{"formula": "La2ThO5", "sg": "R-3m, No. 166", "xc": "r2SCAN meta-GGA", "volume [A^3/atom]": 16}
{"formula": "BaZnB2O5", "sg": "C2, No. 5", "xc": "r²SCAN+rVV10", "volume [A^3/atom]": 13}